First-principles data

r²SCAN ΔSCF on r²SCAN+rVV10 geometries run on HfO2 (amorphous, bare surface), Cl atom (in Cl3Hf; bonded to Hf; Cl-Hf 2.35 Å) of reacted HfCl4 (split into Cl3Hf (on Hf and O) and Cl (on Hf)), coverage 0.84 per nm² (remark: not checked against measurements; one small patch, and a learned potential made the glass; other products may be lower) finished: core-level Cl 2p3/2 binding-energy shift (relative to Cl bonded to Hf in gaseous HfCl4) = -2.38 eV, initial-state part of the Cl 2p3/2 shift (relative to Cl bonded to Hf in gaseous HfCl4) = -1.37 eV, final-state (screening) part of the Cl 2p3/2 shift (relative to Cl bonded to Hf in gaseous HfCl4) = -1.01 eV